First-principles data

crystal	space group	functional	calculated band gap [eV]
ordered CdTe0.75Se0.25	P-43m	OFR2	0.80